DFT results

Within HSEsol, the AlGaAsSb (11-20) surface (No. 156) (6.3 Å thick film) is found to have an ionisation energy of 5.53 eV. Within HSE06@PBE, a (110) film of PbSe (about 9 Å thick, with Mg for the outermost Pb) is found to have an ionisation energy of 5.17 eV.